First-principles data

Cr1 Ni1 O5 Si1 (C2/c)
functional: PBE+U
formation enthalpy: -2.25 eV atom⁻¹

SnBiSbSe4 (R3m)
functional: r²SCAN
a-axis lattice constant: 4.095 Å
length of lattice vector c: 39.55 Å
mass per unit volume: 6.640 g/cm^3
avg. NN distance r$_{NN}$: 2.835 Å
distance from selenium to the closest atom in its first coordination shell: 2.797 Å
longest Se bond length in the first coordination shell: 3.501 Å

olivine-type CaMnGeO$_4$
functional: PBE+U
volume: 13.9 Å³ per atom

In1 La2 Ru6 Si3 (Pmm2), -1.5% uniaxial deformation along [001]
functional: MACE-MPA-0 (machine-learned potential)
remark: doubtful: it relaxed to a cell whose proportions differ from the given one's by over 8%
volume: 18.2 Å³ per atom

SnPtS4 (P3m1)
functional: PBE+D3(BJ)
remark: without LO-TO splitting
highest optical phonon frequency at Γ: 352 1/cm

Br1 Cu1 P1 Sb1 (P3m1)
functional: PBE+D3(BJ)
mass per unit volume: 5.709 g/cm^3
avg. NN distance r$_{NN}$: 2.586 Å
a-axis lattice constant: 3.789 Å
length of lattice vector c: 6.930 Å
average nearest-neighbor distance at the 3-coordinate Br site: 2.633 Å

Pd1 Sb1 (Fm-3m)
functional: WC
calculated E$_{gap}$: 0.00 eV
experiment: Pd1 Sb1 (B8_1, P63/mmc): band gap 0 eV (a metal, no gap)

Re1 S2 Se2 Sn1 (P2/m)
functional: GGA-PBEsol
remark: doubtful: it includes the strain energy of another functional's geometry
formation enthalpy: -0.30 eV atom⁻¹